Simulation summary

When O at the Σ5 (310)[001] symmetric tilt grain boundary in fcc Cu (one solute atom per 0.81 nm²) is calculated with PBEsol (remark: the same calculation in r2SCAN missed its lab check), the min E_seg vs. interstitial solute in bulk Cu (E_seg < 0: segregation favored) is -1.04 eV.